Calculated properties

| Crystal | System | Method | Remark | Segregation energy from a substitutional site in bulk NiAl (negative if bound) (most stable site) [eV] |
|---|---|---|---|---|
| Ti replacing Al at the coincidence heterointerface of NiAl(110) and the Si-terminated (111) face of 3C-SiC | area per solute 1.16 nm², supercell with 10:14 surface cells, rotation angle 10.9°, in-plane strains in SiC of 1.4% and -0.6% | PBEsol | not checked against measurements; an idealized interface, with no sites tried inside the SiC | -0.45 |